Sc4Ga4O11 (P1) was studied in HSE06 hybrid DFT, where its calculated band gap Eg equals 2.8 eV.
Within r2SCANh, Zr5Ti7O24 (Pc) is found to have a magnetic moment per atom of 0.0 μ_B/atom.
monoclinic Ba2TiO4 (carriers: electrons) was studied in HSE06 hybrid DFT, where its smallest vertical energy difference, up to 5 eV, between the electron band and the next band near the conduction band edge in HSE06 equals 0.17 eV.
ZnGeAsP (I212121) was studied in AMSET without the carriers' screening of phonons (r2SCAN's bands fitted to HSE06's, with spin-orbit coupling), where its S (AMSET, ne = 10¹⁹ cm⁻³, T = 600 K) equals -372 uV/K and its electron POP scattering rate at 600 K (undoped crystal) equals 17.2 per ps.